First-principles data

Within r2SCAN+D3(BJ)-ATM, TaY3O7 (P-1, triclinic) is found to have a computed maximum gap around the Fermi energy of 4.211 eV and a computed HOMO-LUMO gap of 4.211 eV. The (100) surface of Cd2Hg2ZnS5 (I-4m2) (6.1 Å film) was studied in r2SCAN meta-GGA, where its IP equals 5.86 eV. Within DFT (PBEsol), SnAg4Ba2Ge3 (Amm2, orthorhombic) is found to have a polycrystalline longitudinal sound velocity of 3.835 km s⁻¹, a polycrystalline transverse sound velocity of 2.108 km s⁻¹ and a Debye temperature from elastic constants of 245.7 K. Within r2SCAN meta-GGA, the Sn_{Ga} defect in GaCo2Ir2Mn2Si (P-4m2, tetragonal) (1 out of 4) is found to have a length of lattice vector a of 4.148 Å, a lattice parameter c of 5.959 Å, an average distance from the impurity site to the 8 nearest atoms of 2.637 Å and a ΔV_atom/V_atom of 1.844 %. Within r2SCAN meta-GGA, the (110) surface of Ca5Ag (P4/mmm) (5.3 Å film) is found to have an E_vac − EF of 2.66 eV. Within evGW0@r2SCAN, Zn3Mg3S4Se2 (Cm, monoclinic) is found to have a computed maximum gap around the Fermi energy of 3.819 eV and a computed HOMO-LUMO gap of 3.819 eV. Cu8Pd3NiSi4 (Immm, orthorhombic) was studied in r2SCAN meta-GGA, where its V/N equals 12.2 Å3/atom. Within HSE06 hybrid DFT, a (0 1 0)-oriented BiCuS2 surface (Fdd2, orthorhombic) (9.7 Å slab) (remark: doubtful: the cells may differ in a second way, such as a distortion that only some of them made, so their differences needn't come from the stated change) is found to have a surface energy per unit area of -0.01 J m-2. SrPdMnGe2 (I-4m2) was studied in HSE06 hybrid DFT (remark: doubtful: it includes the strain energy of another functional's geometry), where its ΔHf equals -0.59 eV per atom. Within DFT (PBEsol), the (110) surface of IrCoCuAl (F-43m) (8.2 Å film) is found to have an E_vac − EF of 4.90 eV. The neutral V_{Fe} defect in Fe2LaBa3O9 (P-3m1, trigonal) (30-atom cell, μi = μi(pure element)) was studied in r2SCAN+rVV10, where its E_form equals 8.36 eV. Within mBEEF, LaCa (P4/nmm, tetragonal) (remark: doubtful: it includes the strain energy of another functional's geometry) is found to have a ΔHf of 0.03 eV per atom. Within DFT-LDA, the neutral Ti_{Zr} defect (8-fold site) in TiZr3O8 (I-42m, tetragonal) (24-atom cell, μi = μi(pure element)) (remark: doubtful: it includes the strain energy of another functional's geometry) is found to have an E_form of 2.84 eV. The neutral V_{Pb} defect in Pb3Zr5 (P63/mcm, hexagonal) (supercell of 32 atoms, under lead-rich conditions) was studied in HSE06 hybrid DFT (remark: doubtful: it includes the strain energy of another functional's geometry), where its E_form equals 3.69 eV. a (1 1 0)-oriented Ti2HfSe surface (Cmcm, orthorhombic) (9.9 Å slab) was studied in HSE06 hybrid DFT, where its density of electronic states g(E) within roughly 0.2 eV on either side of the Fermi level equals 0.411 states/eV per atom. Ag8SbAsP (C2, monoclinic) was studied in PET-MAD-S 1.6 (machine-learned potential) (remark: doubtful: the cell and its end members may not have kept one structure), where its ΔE_mix vs. C2/m Ag8SbP2 and C2/m Ag8SbAs2 equals 3.898 meV/atom. Within r2SCAN meta-GGA, the neutral V_{Ga} defect (site 4 of 6) in Al2Ga6NP7 (Pm, monoclinic) (32-atom cell, μi = μi(pure element)) is found to have an E_form of 4.83 eV. Zn3Y2Mg (P-3m1, trigonal) was studied in r2SCAN meta-GGA, where its length of lattice vector a equals 4.876 Å and its lattice parameter c equals 12.09 Å. Within DFT (PBEsol), InPdMg3 (C2/m, monoclinic) is found to have a ΔHf of -0.35 eV per atom. Within HSE06 hybrid DFT, the (100) surface of Rb2MgClBr3 (Immm) (7.5 Å film) is found to have a surface energy per unit area of 0.18 J m-2. Ga2Cu2LaMg (P-3m1, trigonal) was studied in HISS, where its computed bandgap equals 0.00 eV. a (0 1 0)-oriented La6SbBi5 surface (C2/m, monoclinic) (20.8 Å slab) was studied in HSE06 hybrid DFT, where its E_vac − EF equals 3.63 eV. Within DFT (PBEsol), Pb2CN2BrCl (Cm, monoclinic) is found to have a conduction-band effective mass of 0.66 m_e. Within DFT (PBEsol), the Pd_{Co} defect (site 3 of 3) in Co3Ta (I4/mmm, tetragonal) (1 out of 24) (remark: doubtful: the cells may be in different spin or electronic states, so their differences needn't come from the stated change) is found to have a density of electronic states g(E) within roughly 0.4 eV on either side of the Fermi level of 1.153 states/eV per atom and a net spin magnetization integrated over the cell of 11.29 Bohr magnetons.